| Crystal | Case | Functional | Remark | Removal energy (at the easiest site found, with any ligands taken from the surface) [eV] |
|---|---|---|---|---|
| Si(111), with one H on each top Si atom, after adsorbing 5.2 HF per nm² | removal of one surface atom as SiF3(g), 1.15 nm² cell | r2SCAN+rVV10 | not checked against measurements; a rebuilt layer, which a real surface needn't reach; an upper bound | 2.98 |
| GaN(101̄0) carrying 4.1 × 10¹⁴ HF cm⁻² on a termination of one NH₂ per top Ga and one H per top N | removal of one surface atom as GaF3(g), 0.99 nm² cell | r2SCAN+rVV10 | not checked against measurements; an upper bound | 5.69 |